1. AgNaO$_{2}$ [C2/c]: r2SCAN meta-GGA calculated band-gap energy 1.44 eV
2. Al$_{2}$SrSi$_{2}$O$_{8}$ [P$\bar{3}$]: DD-r2SCANH calculated band-gap energy 9.06 eV
3. Sc$_{2}$SiSe [R$\bar{3}$m]: DFT (PBEsol) volume per atom 19.8 Å³/atom
4. CuAcTeO$_{6}$ [P312], +1.2% shear, axes [11$\bar{2}$0] and [0001]: HSE06 hybrid DFT magnetic moment per atom 0.22 μ_B/atom
5. EuC$_{2}$ [I4/mmm], under biaxial strain of +3% in the (001) plane: r2SCAN meta-GGA maximum spin magnetic moment on a single atom 6.671 μB, total energy per atom referenced to zero strain 12.32 meV atom⁻¹, mean in-plane stress σ$_{∥}$ (positive = tensile) 3.651 GPa
6. Zr2HfNbSe8 [C2/m], +1% biaxial strain in the (100) plane: rVV10 average DOS within approximately ±0.4 eV of the Fermi level 0.379 states/eV per atom, total energy per atom referenced to zero strain 1.290 meV atom⁻¹, mean in-plane stress σ$_{∥}$ (positive = tensile) 0.808 GPa
7. ordered Mg$_{0.25}$Zn$_{0.75}$Se$_{0.75}$Te$_{0.25}$ [Cm]: DFT (PBEsol) longitudinal wave speed c$_{L}$ in a polycrystal 4.121 km/s, speed of sound (shear waves, polycrystal) 2.099 km/s, Debye temperature from elastic constants 240.5 K
8. Al$_{4}$Co [R$\bar{3}$m]: PBEsol+SOC magnetic moment per atom 0.11 μ_B/atom
9. Be$_{4}$MgS$_{2}$Se$_{3}$ [R3m]: DFT (PBEsol) Debye temperature from elastic constants 424.2 K
10. ZrAs$_{2}$O$_{6}$F$_{2}$ [P$\bar{3}$m1]: SevenNet-0+D3(BJ) (machine-learned potential) lowest ω$_{opt}$(Γ) (< 0 if imaginary) -31.03 cm⁻¹
11. MnBaAs [P4/nmm]: vdW-DF-C09 calculated band-gap energy 0.00 eV
12. SnIn$_{2}$BeAs$_{2}$P$_{2}$ [C2], under 3 GPa pressure: r2SCAN meta-GGA (remark: without LO-TO splitting) maximum zone-center phonon frequency (no LO-TO splitting) 561 cm⁻¹
13. TiHf$_{2}$SiC$_{4}$ [P3m1]: SevenNet-l3i5 (machine-learned potential) Voigt–Reuss–Hill shear modulus 36.30 GPa, Young's modulus (Voigt–Reuss–Hill average) 100.8 GPa, C$_{11}$ 220.1 GPa, C$_{12}$ 128.8 GPa, C$_{13}$ 131.0 GPa, C$_{33}$ 159.1 GPa
14. chalcopyrite BeSiP$_{2}$: HSE12 volume per atom 16.5 Å³/atom
15. YAlO3 [R-3c], +2.4% biaxial strain in the (0001) plane: vdW-DF-cx calculated band-gap energy 4.78 eV
16. B1 CsBr: RPA@r2SCAN ΔH$_{f}$ -2.13 eV per atom; vs experimental value: CsBr (CsCl type, Pm-3m): formation enthalpy = -2.04 eV/atom (298 K)
17. wolframite-type TaGaO$_{4}$, +2.4% (001) biaxial strain, out-of-plane dimension fixed: r2SCAN meta-GGA lowest ω$_{opt}$(Γ) (< 0 if imaginary) 105.9 cm⁻¹
18. ordered ZnSe$_{0.6}$S$_{0.2}$Te$_{0.2}$ [Cm], +2% (001) biaxial strain, out-of-plane dimension fixed: DFT (PBEsol) total energy per atom referenced to zero strain 7.702 meV atom⁻¹, mean in-plane stress σ$_{∥}$ (positive = tensile) 2.602 GPa
19. ordered Li$_{0.5}$Na$_{0.5}$NbS$_{3}$ [Pmm2]: r2SCAN meta-GGA CBM effective mass 0.30 m_e
20. SiPtO$_{4}$ [Cmmm]: DFT (PBEsol) volume per atom 9.3 Å³/atom
21. GaCo$_{2}$W [P4/mmm]: PBEsol+DMFT highest long-lived on-site d-electron moment in the paramagnetic (PM) phase 0.148 μB, largest instantaneous d-shell magnetic moment 1.419 μB, ratio of the quasiparticle effective mass to the band mass 1.373
22. GaAgSeTe [Cc], under 1.5 GPa pressure: HSE06 hybrid DFT length of lattice vector a 8.698 Å, length of lattice vector b 8.701 Å, c-axis length 7.099 Å, crystallographic density D$_{x}$ 5.880 g/cm^3, mean nearest-neighbour distance 2.522 Å, min. Ga–1NN distance 2.423 Å
23. ordered K$_{2}$Si$_{0.5}$Ge$_{0.5}$P$_{2}$ [I222], -2% uniaxial deformation along [001]: r2SCAN meta-GGA (remark: without LO-TO splitting) maximum zone-center phonon frequency (no LO-TO splitting) 450 cm⁻¹
24. SnTi [P6/mmm]: HSE06 hybrid DFT magnetic moment per atom 0.42 μ_B/atom